Calculated properties

According to ωB97M-V with measured sublimation enthalpies, deposition of solid Ru from gaseous Ru(CH2CHCHCH2)(CO)3 and O2 by Ru(CH2CHCHCH2)(CO)3 + 4 O2 → Ru + 4 CO2 + 3 CO + 3 H2, with all other species gaseous (remark: this method missed its lab check) has a change in enthalpy on reaction, ΔH, at 298 K of -15.71 eV.
At the ωB97M-V with measured sublimation enthalpies level, the reaction MoF5(g) + 5/2 chd(g) → Mo(s) + 5/2 C6H6(g) + 5 HF(g) (chd: 1,3-cyclohexadiene) (remark: this method missed its lab check) shows a change in enthalpy on reaction, ΔH, at 298 K of -1.22 eV.
At the ωB97M-V with measured sublimation enthalpies level, the reaction Rh(acac)(CO)2(g) → Rh(s) + CH2CO(g) + C2H2(g) + 3 CO(g) + 3/2 H2(g) (acac: acetylacetonate) (remark: this method missed its lab check) shows a change in enthalpy on reaction, ΔH, at 298 K of 4.85 eV.
According to ωB97M(2) with measured sublimation enthalpies, the reaction IrCl(CO)3(g) + 1/2 SiH(CH3)3(g) → Ir(s) + 1/2 SiCl(CH3)3(g) + 3 CO(g) + 1/2 HCl(g) (remark: the same calculation in ωB97M-V missed its lab check) has a change in enthalpy on reaction, ΔH, at 298 K of 1.28 eV.
According to CCSD(T) with measured sublimation enthalpies and rev-vdW-DF2's formation energy of the solid, the reaction MoCl5(g) + 2 SiCl4(g) + 13/2 H2(g) → MoSi2(s) + 13 HCl(g) has a change in enthalpy on reaction, ΔH, at 298 K of 3.28 eV.
According to ωB97M(2) with measured sublimation enthalpies and rev-vdW-DF2's formation energy of the solid, the reaction Ta((CH3)3CN)(N(CH3)2)3(g) + 3 SiH2Cl2(g) → TaSi2(s) + CH3C(CH2)CH3(g) + 2 CH3NCH2(g) + SiCl2(g) + 2 HCN(g) + 9/2 H2(g) + 4 HCl(g) (remark: the same calculation in ωB97M-V missed its lab check) has a change in enthalpy on reaction, ΔH, at 298 K of 10.21 eV.